DFT results

DFT (PBE) run on trigonal MnCd2S2Se (P3m1) (remark: not the ground state) finished: reciprocal of the direction-averaged inverse hole effective mass = 0.235 m_e, largest single-site spin moment (m_max) = 4.339 μ_B